DFT results

Formula; Space group; Case; Functional; Remark; Result; lab value
Co1 Ni1 Si4; P4/mmm, #123; biaxially strained by -3% in the (001) plane; CHGNet 0.3.0 (machine-learned potential); -; "ΔE vs. the undeformed cell 8.888 meV atom⁻¹; half-trace of the in-plane stress tensor (compression negative) -3.495 GPa"; -
MnNiCl4; Cmmm; +1.5% shear strain between [001] and [010]; PW91; -; "largest local magnetic moment (spin contribution) 4.189 μ_B; ΔE vs. the undeformed cell 0.388 meV atom⁻¹; shear stress τ 0.416 GPa"; -
pyrochlore In2Mn2O7; -; -; PBE+U; -; total magnetic moment per atom 0.55 μB/atom; -
Ga1 In1 Te2; -; 2D sheet; PBEsol+D3; -; mean in-plane stiffness (2D Young's modulus) 50.23 N/m; -
Sc6InN7; R-3m; -3% uniaxial strain along [11-20], other dimensions held; MACE-MPA-0 (machine-learned potential); -; "ΔE vs. the undeformed cell 14.07 meV atom⁻¹; uniaxial stress (tension positive) -13.29 GPa"; -
PbGeC2; P-4m2; -; PET-OMat-S (machine-learned potential); -; cell volume per atom 15.3 Å³ per atom; -
Ge1 Pt3 Si1; Cmcm, #63; -; r²SCAN+rVV10; -; calculated E_g 0.00 eV; -
C4 Hf3 Zr1; Pm-3m, #221; -; MACE-MPA-0 (machine-learned potential); -; compression modulus 283 GPa; -
O4 Si1 Ti1; Cmmm, #65; -; optB88-vdW; without LO-TO splitting; ω_max(Γ) 842 cm⁻¹; -
S1 Se5 Ta3; -; 2D sheet, constrained to the Mo3Se5S lattice; PBE; doubtful; electron work function 5.33 eV; -
rhombohedral GeTe; -; -; PBEsol; -; "a-axis length 4.160 Å; unit-cell parameter c 10.46 Å; ρ 6.365 g/cc; mean nearest-neighbor separation 2.832 Å"; a = 4.164, c = 10.69 Å (rhombohedral, 298 K, hexagonal axes), density 6.2 g/cm³ (rhombohedral, low-temperature, experimental density)
N2 Sc1 Y1; C2/m, #12; -; mBJ; doubtful; effective mass of electrons 0.32 mₑ; -
trigonal LiNbO3; -; -; PBE; -; calculated E_g 3.50 eV; band gap 4.19 eV (ultraviolet reflectivity)
SrAl2SnO6; R32; -; PBE; -; cell volume per atom 10.8 Å³ per atom; -
As2 N2 Nb3 Ta1; Cm, #8; -; MACE-MPA-0 (machine-learned potential); "doubtful: it relaxed to a cell whose proportions differ from the given one's by over 8%; without LO-TO splitting"; ω_max(Γ) 405 cm⁻¹; -
Ag1 Cl5 Li4; R-3m, #166; -1% uniaxial deformation along [11-20]; PBE; doubtful; m_h* (harmonic average over directions) 2.852 mₑ; -